Simulation summary

At the LDA level, ordered Li2SiSe1.5S1.5 (P1, No. 1) (remark: doubtful) shows a CBM effective mass of 0.49 m_0.

At the HISS level, a sheet of MnSbTe (P3m1) (1 layer) shows a calculated band gap of 0.0 eV.